formula & space group & case & measured & method & calculated E_g^dir [eV] \\
\hline
chalcostibite copper antimony disulfide & - & at p = 2 GPa & CuSbS2 (Pnma) at ambient pressure: smallest direct gap 1.6 eV (300 K, optical absorption) & sX-LDA & 1.596 \\
Rb4SeTe & R-3m & -3.6% biaxial strain in the (11-20) plane & - & GW (G₀W₀@r²SCAN) & 3.493 \\